Simulation summary

vanadium(II) bromide (VBr2) [P-3m1, no. 164]
functional: r2SCAN+rVV10
net spin moment: 1.0 μB/atom

YbLuCo4 [I-4m2]
functional: HSE
net spin moment: 0.9 μB/atom

Sc4Dy [I4/mmm, no. 139]
functional: PBEsol+SOC
net spin moment: 0.9 μB/atom

NbMoSeTe3 [P3m1]
functional: rVV10
remark: doubtful: two programs disagree under rVV10
net spin moment: 0.1 μB/atom

perovskite RuYO3, +1.6% equibiaxial strain in (010)
functional: HSE
net spin moment: 0.2 μB/atom

Na2Fe2OSe2 [I4/mmm]
functional: r²SCAN
net spin moment: 1.1 μB/atom

BiFe2SbO8 [Immm, no. 71]
functional: PBEsol+U+SOC
remark: not the ground state
net spin moment: 0.8 μB/atom

Ag8Mo [I4/mmm, no. 139]
functional: GGA-PBEsol
net spin moment: 0.3 μB/atom

Pt3NiCo5 [P31m, no. 157]
functional: r²SCAN
net spin moment: 1.2 μB/atom

CoB [P63/mmc], on the lattice of PtB
functional: HISS
net spin moment: 1.0 μB/atom

MnCo [Pm-3m], +1.2% biaxial strain in the (110) plane
functional: optB88-vdW
net spin moment: 2.0 μB/atom

Cu4Ti3 [I4/mmm, no. 139], -2% equibiaxial strain in (001)
functional: r²SCAN
net spin moment: 0.1 μB/atom

In3Al3Ru4Mn2 [I4/mmm, no. 139]
functional: LDA+SOC
net spin moment: 0.5 μB/atom

GaVF6 [R-3, no. 148], +2.25% equibiaxial strain in (0001)
functional: PBEsol+U+SOC
net spin moment: 0.2 μB/atom

V3WS8 [P-6m2, no. 187], cell parameters taken from WMo3S8
functional: HISS
net spin moment: 0.3 μB/atom

CuFeSr2O6 [R-3, no. 148]
functional: MVS
net spin moment: 0.4 μB/atom